Simulation summary

Q: What does r²SCAN+rVV10 give for Na2O2·8H2O in C2/c?
A: The mean Bader atomic volume of sodium is 8.3 Å³, the mean Bader atomic volume of oxygen is 17.4 Å³ and the mean Bader atomic volume of hydrogen is 1.8 Å³.

Q: What does DFT-r2SCAN give for tetragonal Ti₂Pt₉Al in P4/mmm, tetragonal?
A: The DOS at the Fermi level is 0.35 per eV per atom.

Q: What does DFT-r2SCAN give for Sr2InRuO6 in C2/m?
A: The strontium electric field gradient (V_zz) is -4.12 ×10²¹ V/m², the Sr quadrupolar asymmetry parameter η_Q is 0.54, the Sr quadrupolar coupling constant C_Q (absolute value) is 30.4 MHz, the Sr NQR frequency ν_NQR (highest line) is 4.94 MHz, the indium electric field gradient (V_zz) is 1.15 ×10²¹ V/m² and the In quadrupolar asymmetry parameter η_Q is 0.63.

Task: estimate the DFT-r2SCAN result for orthorhombic La₄CoInBi in Cmcm, orthorhombic.
Answer: Bi quadrupolar coupling constant C_Q (absolute value) 100 MHz and Bi NQR frequency ν_NQR (highest line) 16.6 MHz

Task: estimate the DFT-HSE06 result for monoclinic CsCrSnF₆ in Cm, monoclinic.
Answer: calculated bandgap 4.95 eV

Task: estimate the DFT-r2SCAN result for hexagonal CaNbGe₃ in P6₃/mmc, hexagonal.
Answer: plasma energy 3.07 eV, RMS Fermi velocity 5.40 ×10⁵ m/s, electrical resistivity times electron MFP 29.7 ×10⁻¹⁶ Ω m², lowest plasma frequency ω_p 2.87 eV, largest principal plasma frequency 3.17 eV and ρ_0λ along the best axis 29.0 ×10⁻¹⁶ Ω m²

Task: estimate the r²SCAN+rVV10 result for rhombohedral BiMn₄Se₈ in R-3m, rhombohedral.
Answer: average net Bader charge per Bi atom 1.18 e, average net Bader charge per Mn atom 1.18 e and average net Bader charge per Se atom -0.74 e

Task: estimate the r²SCAN+rVV10 result for monoclinic Li₃UTe₄ in P2/c, monoclinic.
Answer: density-of-states mass of conduction electrons 9.5 m_0, N_c at room temperature 7.4e+20 per cm³, energy separation to the next conduction band of the same spin 0.00 eV, effective hole mass 0.82 m_0, hole DOS effective mass 2.4 m_0 and valence band effective density of states N_v at room temperature 9.4e+19 per cm³